compound  symmetry  system  functional  remark  result
surface step NH3* + F* → NH2* + HF* on the (211) face of rhodium  -  -  RPBE//rev-vdW-DF2  not checked against measurements  ΔE of reaction with adsorbates at infinite separation 0.27 eV
two-atom system of uncharged Te and Re in free space  -  head-on impact, CM-frame energies, lowest electronic state obtained  scalar-relativistic CCSD(T)  not checked against measurements; lacks spin-orbit coupling, which matters here  r_min at 1 eV 2.010 angstrom; r_min at 3 eV 1.924 angstrom; r_min at 10 eV 1.757 angstrom; r_min at 30 eV 1.544 angstrom; r_min at 100 eV 1.265 angstrom
clean (110) facet of Mo  -  reaction Mo(NMe2)4 → C8H23MoN4* + H* (by C-H scission; Mo(NMe2)4 = tetrakis(dimethylamido)molybdenum) at a full inhibitor layer of butanethiol (bound by BuSH → C4H9S* + ½ H2; 5.9 per nm²), less one molecule per cell,, A = 1.54 nm² per cell  optB88-vdW//r2SCAN+rVV10  not checked against measurements; a higher saddle may lie on the way; an unconfirmed saddle  ΔETS (vs. separated reactants) 2.81 eV; change in transition-state energy on inhibition, inhibited minus uninhibited, most favourable site on each surface 6.22 eV
*AlH(N(CH3)3) → *Al(N(CH3)3) + *H step on platinum (111)  -  -  rev-vdW-DF2  this method puts whole depositions too far uphill; a pose with a barely broken bond is lower  ΔE of reaction with adsorbates at infinite separation -0.79 eV
uncovered (110) face of tungsten  -  N atom (in C8H23N4Zr; bonded to 2 C and Zr, and to W of the surface; one of 2 alike) of reacted Zr(NMe2)4 (split into C8H23N4Zr (on W) and H (on W)), adsorption density 0.88 nm⁻²  RPBE ΔSCF on r2SCAN+rVV10 geometries  not checked against measurements; other products may be lower  ΔEB(N 1s) relative to N bound to 2 C and Zr in TDMAZr vapor, vacuum-referenced by adding the adsorbate-free surface's work function 0.56 eV
zinc-blende AlP  -  tin at the phosphorus position, q = -1, defect density 1×10²⁰ cm⁻³, without phonon-carrier scattering  HSE06 (partly with r2SCAN force constants) + T-matrix and Boltzmann transport  the same calculation in r2SCAN missed its lab check on dopants that give free carriers  average defect scattering rate of 1 THz phonons from mass contrast alone 0.43 ns⁻¹; average defect scattering rate of 1.5 THz phonons from mass contrast alone 3.1 ns⁻¹; average defect scattering rate of 2 THz phonons from mass contrast alone 18 ns⁻¹; average defect scattering rate of 3 THz phonons from mass contrast alone 210 ns⁻¹; average defect scattering rate of 4 THz phonons from mass contrast alone 72 ns⁻¹; average defect scattering rate of 6 THz phonons from mass contrast alone 49 ns⁻¹
alpha-quartz SiO2  P3221  interstitial C, charge -1, spin 1/2, about C1 symmetry, nucleus: O with 2 Si at 1.60 to 1.63 Å, 2.83 Å from the atom with the most spin  DFT-HSE06  -  isotropic part of the ¹⁷O hyperfine tensor -10.8 MHz; ¹⁷O axial hyperfine parameter b with A∥ = a + 2b -1.95 MHz; ¹⁷O quadrupolar coupling constant CQ -5.01 MHz; η 0.28; N↑ − N↓ in the atom's Voronoi cell 0.014 electrons; atomic s spin population ρs (PAW sphere) 0.001 electrons
non-crystalline Ga-Zn oxide of metal composition Ga:Zn = 1:1  -  O atom (bonded to 2 Ga and 1 Zn; 3.00 Å from the defect) at an O vacancy (charge 0; the missing O was bonded to 3 Ga; nearest metals Ga at 1.5 Å, Ga at 1.7 Å, Ga at 2.7 Å, Zn at 3.1 Å and Zn at 3.2 Å)  DFT-r2SCAN  not checked against measurements; a learned potential made the glass; with the core hole its sign may differ  O 1s binding energy shift without final-state effects, relative to the O average in the defect-free film 0.15 eV; O 1s binding energy shift without final-state effects, relative to the same atom in the absence of the defect -0.26 eV
TaN  P-6m2, hexagonal  WC-type, equibiaxial tensile strain in the (11-20) plane, relaxed along the plane normal  DFT-PBEsol  -  average biaxial true stress at 0.8% equibiaxial strain 6.36 GPa; average biaxial true stress at 2% equibiaxial strain 15.3 GPa; average biaxial true stress at 4% equibiaxial strain 28.5 GPa; average biaxial true stress at 6% equibiaxial strain 39.2 GPa; average biaxial true stress at 8% equibiaxial strain 47.1 GPa; average biaxial true stress at 10% equibiaxial strain 52.3 GPa
the gas-phase dissociative ionization e⁻ + InBr3(PMe3) → InBr3 + PMe3⁺ + 2 e⁻  -  -  B2GP-PLYP-D3(BJ)//ωB97X-D3(BJ)  not checked against measurements  thermochemical reaction threshold ΔE(0 K) 9.25 eV
Br substituting for one Co atom at a depth of 4.1 Å in Al/Co-terminated CoAl(110)  -  -  RPBE on rescaled rev-vdW-DF2 geometries  the same calculation in rev-vdW-DF2 missed its lab check on pure metals  substitution energy with Br referenced to HBr(g) − ½ H2(g) and Co to ferromagnetic bulk Co 5.96 eV
corundum (Al2O3)  -  iron at the aluminum position, charge +2, spin 3/2, about C3 symmetry, nucleus: O with 1 Fe at 1.80 Å and 3 Al at 1.93 to 2.13 Å, 1.8 Å from the atom with the most spin, mean of 3 alike  DFT-HSE06  -  isotropic part of the ¹⁷O hyperfine tensor -6.73 MHz; ¹⁷O axial hyperfine parameter b with A∥ = a + 2b 6.76 MHz; ¹⁷O quadrupolar coupling constant CQ -5.98 MHz; η 0.35; N↑ − N↓ in the atom's Voronoi cell 0.078 electrons; atomic s spin population ρs (PAW sphere) 0.003 electrons
Pd2Be  I4/mmm, tetragonal  -  LAK  not checked against measurements  SF, summed over both spins 33.2 Å⁻²; vF (Fermi-surface average) 9.77 ×10⁵ m/s; density of states at the Fermi level 0.265 states/(eV atom)
gas-phase reaction Ge(OMe)4 + HF → GeF(OMe)3 + MeOH  -  -  transition-state theory on ωB97M-V//PBE0-D3(BJ)  not checked against measurements; the barrier from the reactants' complex may be much higher  base-10 logarithm of the per-molecule reaction rate in s⁻¹ at 200 °C and p(co-reactant) = 100 Pa 0.0; base-10 logarithm of the per-molecule reaction rate in s⁻¹ at 300 °C and p(co-reactant) = 100 Pa 0.5; base-10 logarithm of the per-molecule reaction rate in s⁻¹ at 400 °C and p(co-reactant) = 100 Pa 0.8
SiH2I2 adsorbed on unsupported graphene  -  molecular adsorption, coverage 0.77 nm⁻²  r2SCAN+rVV10  not checked against measurements  E_ads (negative for stable adsorption) -0.41 eV
Si  Fd-3m, cubic  slip by 1/2[1-10] on the (111) plane, shuffle-type slip, interplanar direction extended by 3%, energy counted with the work against the fixed normal stress  LDA on r2SCAN geometries  not checked against measurements  γ_usf, relaxed parallel as well as perpendicular to the slip plane 1493 mJ/m²
Ge-Si bond breaking by F⁻(aq) in SiGe modeled as a GeH(GeH3)(SiH3)-SiH3 cluster  -  with 3 extra water molecules treated explicitly, 1 mol L⁻¹ etchant, direct pathway involving no adduct  B3LYP-D4/C-PCM  this method missed its lab check; ωB97M-V's barriers for Ge and SiGe are far above those from measured etch rates  ΔG at 25 °C from the lower to the upper of the two points defining the ωB97M-V barrier 186.3 kJ mol⁻¹
MoCl5 adsorbed on bare Ru(0001)  -  coverage 0.99 per nm², intact  vdW-DF2  the same calculation in r2SCAN+rVV10 missed its lab check  E_ads (negative for stable adsorption) -3.75 eV
clean 2×1 Si(001) with all top-layer sites occupied by antimony  -  neutral C atom on Si's site, A = 2.36 nm² per surface cell  r2SCAN+rVV10  this method missed its lab check; includes a rearrangement of the surface  energy change on moving the atom from the ninth to the second layer -0.02 eV
gas-phase ligand exchange Pt(MeCp)(CH3)3 + SiH3N(CH3)2 → Pt(N(CH3)2)(MeCp)(CH3)2 + SiH3CH3  -  -  r2SCAN-D4//ωB97X-D3(BJ)  not checked against measurements  H(products) − H(reactants) at 298 K 62.5 kJ mol⁻¹
amorphous HfF4  -  ligand transfer F* + AlCl(CH3)2 → Cl* + AlF(CH3)2, which hands Cl to a top Hf atom (originally bonded to 6 F), 1.39 nm² cell  HSE06-D3(BJ)//r2SCAN+rVV10  not checked against measurements; one site of one small amorphous model  reaction energy ΔE = E(separated products) − E(separated reactants) -0.04 eV; energy of the adsorbed product state with respect to the separated reactants -1.48 eV; ΔE_des of the gaseous product 1.44 eV
t-phase Hf0.5Zr0.5O2 (P42/nmc) with 6.25% Sr (cation-site basis) and 3.12% compensating O vacancies (O-site basis)  -  zero pressure, one Hf15Zr15Sr2O62 SQS  r2SCAN+rVV10  this method missed its lab check; the tetragonal cell is distorted, and is tetragonal only on average  average clamped static dielectric constant 32.2; lowest principal low-frequency permittivity at constant strain, electronic plus ionic 27.3; intermediate principal static κ at fixed strain 31.8; maximum principal static dielectric constant, strain-clamped 37.6
electron-induced dipolar dissociation of gaseous TiCl2(NH2)2 into TiCl2(NH2)⁺ and NH2⁻  -  -  ωB97M-V//ωB97X-D3(BJ)  not checked against measurements  thermochemical reaction threshold ΔE(0 K) 10.86 eV
hydroxylated monoclinic HfO2(-111), with 2.3 terminal OH and 2.3 bridging OH per nm²  -  surface Hf atom (bonded to 6 O, and to Br of the adsorbate; 1.8 Å below the adsorbate-free surface's top heavy atom; one of 3 alike) beside reacted HfBr4 (split into Br3Hf (on Hf and O) and Br (on Hf)), coverage 0.76 per nm²  PBEsol ΔSCF on r2SCAN+rVV10 geometries  its lab check passed, but had no case like this; its calibration, in a metal, may not carry over; other products may be lower; less sure for a transition metal in a compound  Hf 4f7/2 binding energy (referenced to the vacuum level of the adsorbate-free surface, calibrated to one measured line) 21.09 eV
amorphous phase of In-Ga-Zn-O with 1:2:1 cation stoichiometry  -  Ga atom (bonded to 5 O at 1.83 to 2.14 Å), no defects, quench #4  LAK on r2SCAN geometries  such values missed their lab check; a learned potential made the glass  gallium-71 quadrupolar coupling C_Q -25.2 MHz
gas-phase reaction MoO2(Me-amd)2 + H2 → MoO2H(Me-amd) + HMe-amd  -  Me-amd: N,N'-dimethylacetamidinato  transition-state theory on ωB97M(2)//PBE0-D3(BJ)  not checked against measurements  base-10 logarithm of the per-molecule reaction rate in s⁻¹ at 200 °C and p(co-reactant) = 100 Pa -9.7; base-10 logarithm of the per-molecule reaction rate in s⁻¹ at 300 °C and p(co-reactant) = 100 Pa -7.4; base-10 logarithm of the per-molecule reaction rate in s⁻¹ at 400 °C and p(co-reactant) = 100 Pa -5.8
amorphous In2O3  -  In atom (with a share of the trapped electrons; neighbours O at 2.18, 2.25, 2.25 and 2.26 Å; nearest metal In at 3.08 Å; 1.91 Å from the defect) at an O vacancy holding one H (charge -1; as H on metal; the missing O was bonded to 3 In; nearest metals In at 1.8 Å, In at 1.9 Å, In at 2.2 Å, In at 3.5 Å and In at 3.5 Å)  HSE06 on r2SCAN geometries  such values missed their lab check, which had only other elements; a learned potential made the glass; it may ionize in a larger cell; metals trap two of the electrons, and in HSE06 such forms are almost never as stable as charge +1; the sign means little, as η is near 1  ¹¹⁵In C_Q 223 MHz; quadrupole asymmetry parameter η 0.91
4H-SiC  -  gallium at the silicon position, most favourable atomic arrangement for each defect charge  DFT-HSE06  not checked against measurements  lowest of the three principal elastic dipole components, charge -1, Fermi level pinned to the VBM (positive = lattice dilation) 5.3 eV; intermediate principal value of the elastic dipole tensor (positive = expansive) for charge state -1, Fermi level at the VBM 5.3 eV; largest principal value of the elastic dipole tensor in charge state -1 with the Fermi level at the VBM (positive for lattice expansion) 9.2 eV
polar Pca2₁ ZrO2 containing Ba on 3.12% of cation sites together with compensating O-site vacancies on 1.56% of O sites  -  (001) layer under equibiaxial strain of +1%, one Zr31BaO63 special quasi-random cell, domain-wall-free switching with interchange of spacer and polar sublayers  HSE06 on r2SCAN+rVV10 geometries  -  theoretical Eg (at the transition state) 5.11 eV
amorphous phase of In-Ga-Zn-O with 1:4:1 cation stoichiometry  -  O atom (bonded to 2 Ga and 1 Zn; 2.69 Å from the defect) at an O vacancy (charge +2; the missing O was bonded to 1 In and 2 Ga; nearest metals Ga at 1.7 Å, Ga at 2.1 Å, In at 2.8 Å, Zn at 3.0 Å and Ga at 3.4 Å)  LAK on r2SCAN geometries  such values missed their lab check; a learned potential made the glass  C_Q(¹⁷O) 4.60 MHz
the reactant complex of the gas-phase abstraction Zn(C2H5)2 + CH3 → Zn(CH3CH)(C2H5) + CH4  -  doublet  ωB97X-D3(BJ)  -  entropy with respect to the infinitely separated reactants (298 K, 1 bar) -127.8 J/(mol K); d(Zn–C) of the additional bond between the reactants 2.55 angstrom; Mayer bond order of the additional Zn–C bond between the two reactants 0.25; overall charge on the first reactant's atoms by Hirshfeld (stockholder) partitioning -0.07 e; net spin population on the first reactant fragment 0.17
low-density a-InGaZnO4 (ρ = 5.24 g/cm³)  -  Ga atom (bonded to 4 O; 3.77 Å from the defect) at an O vacancy holding two H (charge 0; as two H on metals; the missing O was bonded to 2 Ga and 1 Zn; nearest metals Ga at 1.7 Å, Ga at 1.9 Å, Zn at 3.4 Å, In at 3.9 Å and Ga at 4.1 Å)  LAK on r2SCAN geometries  such values missed their lab check; a learned potential made the glass  gallium-71 quadrupolar coupling C_Q 15.0 MHz